Calculated properties

Calculations on the band of the Si-O stretch of OH bonded to Si (mixed with the bend of OH bonded to Si; motion of the slab's own bonds; 7 modes per cell) at the reacting site before the step O-SiMe3* + BCl3 → O-BCl2* + SiMe3Cl (earlier: SiMe3(NMe2) binds at O-H and loses NMe2 as HNMe2) on α-cristobalite SiO2(101) with 4.9 single silanols per nm² (1.6 nm² cell) with DFT (PBEsol) (remark: such values missed their lab check in r2SCAN+rVV10) yield a mean harmonic wavenumber weighted by IR intensity of 904 cm⁻¹.